Computed values

- Ni4Si8H (P4mm), no spin: DFT (r2SCAN) enthalpy of formation -0.19 eV/atom
- epsilon-zirconium dihydride (I4/mmm, no. 139): r2SCAN+rVV10 enthalpy of formation -0.66 eV/atom [experimental value: formation enthalpy -38.9 kcal/mol (298 K, oxygen combustion calorimetry)]
- Ni$_2$SrB$_2$ (I4/mmm, no. 139): DFT (r2SCAN) enthalpy of formation -0.24 eV/atom
- Cd$_4$KP$_3$ (P4/mmm, no. 123): r2SCAN+rVV10 enthalpy of formation -0.24 eV/atom
- FeTiP (Pnma, no. 62): DFT (r2SCAN) enthalpy of formation -0.97 eV/atom
- Mg$_2$TlNaCl$_6$ (P$\bar{3}$1m, no. 162): r2SCAN+rVV10 enthalpy of formation -1.99 eV/atom
- Na2UAs2 (P-3m1): DFT (r2SCAN) enthalpy of formation -0.81 eV/atom
- PtPb$_7$I$_{16}$ (C2/m, no. 12), without spin polarization: rev-vdW-DF2 enthalpy of formation -0.54 eV/atom